Simulation summary

HSE06 hybrid DFT predicts that Tl$_2$HgS$_4$ in P2$_1$2$_1$2$_1$ has a calculated band gap of 1.3 eV.
HSE06 hybrid DFT predicts that ZnBe$_{15}$O$_{16}$ in R3m has a calculated band gap of 3.7 eV.